Calculations on Ba$_{3}$CeZrS$_{6}$ [R$\bar{3}$c] (temperature: 300 K) with r2SCAN+rVV10 yield an a-axis lattice thermal conductivity of 1.6 W/mK, a lattice thermal conductivity along the b axis of 1.6 W/mK and a κ$_{L}$ along c of 2.6 W/mK.
With HSE06, we obtain for Pd 3d5/2 core-level photoemission in PdSeO$_{3}$ [P2$_{1}$/m] an E$_{B}$ measured from E$_{VBM}$ of 334.30 eV.
Calculations on CB electrons in Ca$_{3}$Ga$_{2}$N$_{4}$ [C2/c] with HSE06 + SOC yield a largest ratio of power factor to scattering time at room temperature of 2.1 ×10¹⁰ W/(m K² s), a largest ratio of power factor to scattering time at 600 K of 6.2 ×10¹⁰ W/(m K² s) and a largest ratio of power factor to scattering time at 900 K of 15 ×10¹⁰ W/(m K² s).
Calculations on MgCdSn2P4 [I-4] with r2SCAN+rVV10 and r2SCAN (remark: signs depend on the cell's orientation) yield a piezoelectric tensor component e$_{14}$ of 0.13 C/m2, a piezoelectric tensor component e$_{15}$ of 0.02 C/m2, a piezoelectric tensor component e$_{31}$ of 0.03 C/m2 and a piezoelectric tensor component e$_{36}$ of 0.11 C/m2.
Calculations on In$_{2}$SeS [P3m1] with r2SCAN and r2SCAN+rVV10 yield an electronic contribution to the dielectric constant of 6.40, an ε$_{ion}$ of 3.20, an optical refractive index of 2.53, a linear birefringence of 0.256, a sub-bandgap reflectance of 0.188 and an electronic polarizability volume of 19.8 Å³ per formula unit.
With r²SCAN, we obtain for Ho$_{2}$O$_{2}$(SO$_{4}$) [C2/c] a square root of the per-axis mean-square displacement (MSD) of Ho at 0 K of 0.030 Å, a square root of the per-axis mean-square displacement (MSD) of S at 0 K of 0.039 Å and a square root of the per-axis mean-square displacement (MSD) of O at 0 K of 0.056 Å.
With r2SCAN+U, we obtain for Li$_{7}$UO$_{6}$ [R3] (temperature: 300 K) a frequency at which the normalised accumulated lattice thermal conductivity reaches 50% of 58 cm-1 and a frequency at which the normalised accumulated lattice thermal conductivity reaches 90% of 105 cm-1.
Calculations on NH$_{3}$BH$_{3}$ [Cmc2$_{1}$] with r2SCAN+rVV10 (remark: without LO-TO splitting) yield a highest optical phonon frequency at Γ of 3482 cm-1.
With HSE06 + SOC, we obtain for holes in BaAgScSe$_{2}$S [Cmcm] a S at carrier concentration 1e+18 cm⁻³ and T = 900 K of 624 μV/K, a S at carrier concentration 1e+19 cm⁻³ and T = 900 K of 427 μV/K, a S at carrier concentration 1e+20 cm⁻³ and T = 900 K of 243 μV/K and a S at carrier concentration 1e+21 cm⁻³ and T = 900 K of 106 μV/K.
With r²SCAN, we obtain for HoSeF [Pnma] a ΔH$_{f}$ of -3.24 eV/atom.
With r²SCAN, we obtain for NaAg$_{3}$O$_{2}$ [Ibam] (temperature: 300 K) an a-axis lattice thermal conductivity of 1.4 W/mK, a lattice thermal conductivity along the b axis of 2.0 W/mK and a κ$_{L}$ along c of 3.4 W/mK.
Calculations on YBiO$_{2}$S [P3m1] with r²SCAN (remark: without LO-TO splitting) yield a highest optical phonon frequency at Γ of 440 cm-1.